Simulation summary

## Ni12AlGaSi2 (space group I4/mmm)
DFT (LDA) results
energy of mixing ΔE_mix (reference states: Ni6GaSi and Ni6AlSi, both in space group P4/mmm): 1.264 meV per atom